crystal & symmetry & case & method & result & experiment \\
\hline
Sr2(CN2)F2 (01-11) surface & P-3m1 & - & r2SCAN+rVV10 & ionization energy 4.81 eV & - \\
Zr4C3N & R-3m & - & r2SCAN & density 6.70 g/cm³; energy above competing phases 7 meV/atom; cohesive energy 7.57 eV/atom; states at Fermi level 0.14 per eV per atom & - \\
Ba2Pd8As & Amm2 & (151) surface & r2SCAN & surface energy 1.09 J/m2 & - \\
Mn2Al2Sb & C2/m & - & r2SCAN & volume 17.5 Å³/atom & - \\
La2NiAl6Si4 (0001) surface & R-3m & without spin polarization & r2SCAN & work function 4.19 eV & - \\
YPd2Sn (331) surface & Fm-3m & - & PBEsol & surface energy 1.28 J/m2 & - \\
Ba3Ge5 & Cmcm & compare: mixture & BEEF-vdW against the same mixture relaxed again & energy in BEEF-vdW above the mixture of its competing phases 9 meV per atom & - \\
C11b tungsten disilicide & - & point defect Ga_i & r2SCAN & volume that one added Ga atom takes up 22.3 Å³; change of the cell's net moment with one Ga atom added 0.00 μB & - \\
Sr2(O2)F2 & C2/m & - & the study of doping limits (r2SCAN, against HSE06's band edges) & n-type doping limit below the conduction-band bottom 3.33 eV; p-type doping limit above the valence-band top 0.17 eV; lower doping limit 0.17 eV & - \\
ZrNiP2 & P4/nmm & - & r2SCAN & energy of formation -1.03 eV/atom & - \\
K2ZnBr4 & P21/m & (010) surface & r2SCAN+rVV10 & surface energy 0.18 J/m2 & - \\
Zr6CN & P-31c & Nb at infinite dilution & r2SCAN & heat of solution of Nb 0.34 eV; heat of solution of Nb at saturation 0.34 eV; change of volume by one atom of Nb -4.6 Å³ & - \\
Ir2VSn & I4/mmm & - & r2SCAN & energy of formation -0.34 eV/atom & - \\
Mg2ZnO3 & P-3m1 & interstitial P & the study of a defect (r2SCAN, against HSE06's band edges) & defect's formation energy in mid-gap, under the growth that favours it 6.10 eV; interstitial's formation energy in mid-gap, from its element 4.64 eV & - \\
Sr2Au3As & Imm2 & - & r2SCAN & volume 25.1 Å³/atom & - \\
ordered In0.5Al0.5N & Pna21 & - & G₀W₀@r2SCAN & calculated band gap by G0W0 3.07 eV & In0.5Al0.5N (alloy, wurtzite, P63mc): optical gap 2.56 eV (film, sputtered on sapphire, degenerate n-type 10^20-10^21 cm-3, Burstein-Moss shifted) \\